RhRu [Pm-3m], on the lattice of RhAl / r2SCAN / average nearest-neighbor distance 2.579 angstrom / average of the 8 shortest interatomic distances from the Ru site 2.579 angstrom
Ca2SnGeS4 [P2/m] / PBEsol / E_f -1.2 eV atom⁻¹
Cs3SO4F [P-43m] / HLE16 / me* 0.56 m0
Fr2AsOF5 [I4mm] / PET-MAD-S 1.6 (machine-learned potential) / compression modulus 23 GPa
NaTl3Br4 [Cmmm], +3% uniaxial strain along [010], other dimensions held / r2SCAN / E_strain 3.757 meV atom⁻¹ / tension-positive uniaxial stress 1.072 GPa
BeCd2Zn2S5 [Imm2] / r2SCAN / total (electronic + ionic) dielectric constant 9
Mg4HgSSe4 [R3m] / HSE06 / calculated bandgap energy 1.7 eV
KAuCdS2 [P2/c] / LDA / me* 0.42 m0
MoP [P63/mmc] / HSE12s / electronic DOS in a window of about ±0.2 eV centered on the Fermi energy 0.333 states/eV per atom / average vF 7.585 10⁵ m/s
Ti5Ir3 [P4/mmm] / PBEsol (remark: without LO-TO splitting) / highest optical phonon frequency at Γ 338 1/cm
RbVCl6 [R-3] / r2SCAN / E_f -1.5 eV atom⁻¹
tetraarsenic triselenide [R-3m], at 3 GPa / r²SCAN+D3(BJ) / volume 21 Å3/atom
CsAgAsCl6 [C2] / r2SCAN (remark: doubtful: the average over energy may be far from the value at the Fermi level itself, and can even change the other way) / electronic DOS in a window of about ±0.2 eV centered on the Fermi energy 0.579 states/eV per atom
ZrSc5Ru2Pt4 [I4/mmm] / r2SCAN / electronic DOS in a window of about ±0.4 eV centered on the Fermi energy 0.510 states/eV per atom / ω_max(Γ) of the simulation cell 322.3 1/cm / mixing enthalpy with respect to P4/mmm Sc3RuPt2 and P4/mmm Zr3RuPt2 19.47 meV atom⁻¹
YCoAl2 [Cmcm] / LDA (remark: doubtful: it includes the strain energy of another functional's geometry) / E_f -0.6 eV atom⁻¹
TaPt8 [I4/mmm] / HISS / electronic DOS in a window of about ±0.2 eV centered on the Fermi energy 0.612 states/eV per atom
BeZnS2 [P-4m2] / GLLB-SC / me* 0.45 m0
YMoGe [P4/nmm] / HISS (remark: doubtful) / lowest zone-center optical phonon frequency (negative if imaginary) 115.4 1/cm
Y2Pt3RhAl2 [P3m1] / TM (remark: doubtful: it includes the strain energy of another functional's geometry) / E_f -1.0 eV atom⁻¹
IrGaGe [F-43m] / PBEsol (remark: without LO-TO splitting) / highest optical phonon frequency at Γ 177 1/cm
MgLaAuGe2 [I-4m2] / r2SCAN / electronic DOS in a window of about ±0.2 eV centered on the Fermi energy 0.473 states/eV per atom / ħω_p (directional average) 3.527 eV / ab-plane unscreened plasma frequency 3.113 eV / ρ0λ averaged over transport directions 18.13 10⁻¹⁶ Ω m² / product of resistivity and electron mean free path in the ab plane 25.27 10⁻¹⁶ Ω m² / c-axis resistivity–mean free path product 11.58 10⁻¹⁶ Ω m²
In2GaAlP4 [P3m1] / BEEF-vdW / E_f -0.3 eV atom⁻¹
Fr3ScF6 [I4/m] / PBEsol / me* 0.39 m0
Mo2AuC [R3m] / PET-OMAD-S (machine-learned potential) / elastic stiffness coefficient c44 81.73 GPa / Hill-averaged Poisson ratio 0.331 / longitudinal acoustic velocity (polycrystalline average) 5.222 km/s / polycrystalline shear wave velocity 2.622 km/s / elastic Debye temperature θD 367.6 K